First-principles data

crystal & space group & case & theory & remark & result & measured \\
\hline
hexagonal titanium arsenide (TiAs) & P6$_{3}$/mmc, No. 194 & - & the RPA on formation and cohesion (on r2SCAN's orbitals) & - & E$_{coh}$ (RPA) 4.66 eV/atom & - \\
monoclinic Ni$_{2}$VO$_{3}$(AsO$_{4}$) & Cc, No. 9 & - & r2SCAN+U & - & largest altermagnetic splitting between spin-up and spin-down bands 0.14 eV; average altermagnetic (AM) splitting of opposite-spin bands 0.033 eV; E(lowest non-altermagnetic order) − E(lowest altermagnetic order) 0.8 meV per magnetic atom & - \\
tetragonal Cu$_{3}$In$_{2}$Ga$_{3}$P$_{2}$S$_{6}$ & I-42m, No. 121 & (1 0 0)-oriented surface & r2SCAN+rVV10 & - & surface energy per unit area 1.04 J/m^2 & - \\
HfNbSe4 & P3m1 & - & r2SCAN+rVV10 & - & V/N 24.2 Å³/atom & - \\
NbVMn4 & F-43m & - & DFT (PBEsol) & - & mass per unit volume 8.33 g/cm3; formation energy ΔE$_{cp}$ relative to the most competing phases 71 meV per atom; total DOS at the Fermi energy 1.91 per eV per atom & - \\
monoclinic Sn$_{2}$OF$_{2}$ & P2$_{1}$/c, No. 14 & - & r2SCAN+U+rVV10 & - & magnetic moment 0.00 μB/atom & - \\
orthorhombic Cs$_{5}$BaMg$_{6}$Mn$_{6}$Bi$_{12}$ & Pmm2, No. 25 & - & DFT (r2SCAN) & - & mass per unit volume 6.15 g/cm3; formation energy ΔE$_{cp}$ relative to the most competing phases 23 meV per atom; cohesive energy per atom 2.50 eV/atom; total DOS at the Fermi energy 0.26 per eV per atom & - \\
monoclinic VSbP & P2/m, No. 10 & - & r2SCAN+rVV10 & the magnetic order is undecided & maximum on-site magnetic moment 1.24 μ_B; J$_{s}$ 0.00 T; magnitude of the spin polarisation of the Fermi-level density of states 0.00 % & - \\
trigonal TiSi$_{7}$C$_{8}$ & P3m1, No. 156 & - & hybrid DFT (HSE06) & - & magnetic moment 0.00 μB/atom & - \\
SrCoO2F & Imm2 & - & r2SCAN+U & - & magnetic moment 0.00 μB/atom & - \\
monoclinic Cs$_{2}$Fe$_{2}$VO$_{5}$(PO$_{4}$) & C2/m, No. 12 & - & r2SCAN+U & - & E(lowest collinear) − E(spin spiral) 0.8 meV per magnetic atom; twist rate of the spin spiral 311 ° per nm; modulation period of the spiral spin structure 12 Å; deviation from collinearity of the nearest mutually rotated spins in the spin spiral 90 deg & - \\
orthorhombic MoAgAsS & Pmn2$_{1}$, No. 31 & (1 3 1)-oriented surface & r2SCAN+rVV10 & - & surface energy per unit area 1.26 J/m^2 & - \\
monoclinic ordered FeGa$_{1.5}$Al$_{2.5}$ & Cm, No. 8 & - & DFT (r2SCAN) & - & formation energy per atom -0.12 eV/atom & - \\
B24C3O2 & Cm & - & r2SCAN+rVV10 & - & formation energy per atom -0.42 eV/atom & - \\
monoclinic Y$_{2}$CuO$_{4}$ & P2$_{1}$/c, No. 14 & - & hybrid DFT (HSE06) & - & calculated bandgap energy 2.86 eV & - \\
Zr5Se4 & I4/m & - & DFT (r2SCAN) & - & formation energy per atom -1.28 eV/atom & - \\
triclinic CrSi$_{3}$ & P-1, No. 2 & - & DFT (r2SCAN) & - & V/N 13.9 Å³/atom & - \\
tetragonal Th$_{4}$Pt$_{4}$CdBi & P4/m, No. 83 & - & DFT (r2SCAN) & - & bulk modulus B 119 GPa & - \\
monoclinic ordered In$_{0.5}$Ga$_{0.5}$Sb$_{2}$ & Cm, No. 8 & no spin & r2SCAN+rVV10 & - & V/N 31.1 Å³/atom & - \\
tetragonal Be$_{2}$SnSiAs$_{4}$ & I-4, No. 82 & - & DFT (r2SCAN) & - & magnetic moment 0.00 μB/atom & - \\
monoclinic BaV$_{2}$O$_{5}$(OH) & Pm, No. 6 & - & r2SCAN+U & - & maximum on-site magnetic moment 0.73 μ_B; J$_{s}$ 0.09 T & - \\
monoclinic MoSe & C2/m, No. 12 & - & r2SCAN+rVV10 & - & formation energy per atom -0.51 eV/atom & Mo6Se6 (phase not stated): formation enthalpy -478.4 kJ/mol (298 K, fluorine combustion calorimetry) \\
Rb5S4F & I4/mcm & - & r2SCAN+rVV10 & - & mass per unit volume 3.09 g/cm3; cohesive energy per atom 3.17 eV/atom & - \\
monoclinic Sr$_{2}$LaSi & P2$_{1}$/c, No. 14 & - & DFT (r2SCAN) & - & magnetic moment 0.08 μB/atom & - \\